We ran optPBE-vdW on IrPt2Al4 (C2/m, monoclinic) and found that its calculated electronic band gap is 0.00 eV.

When Al5NAs4 (Cm, monoclinic) is calculated with HISS, the calculated electronic band gap is 1.70 eV.

We ran DFT-HSE06 on the (10-10) surface of Ni2Cu7 (P-31m) (11.2 Å film) and found that its calculated electronic band gap is 0.00 eV.

We ran HSE12 on Sr3CaPd4Ag4 (Pmm2) and found that its calculated electronic band gap is 0.00 eV.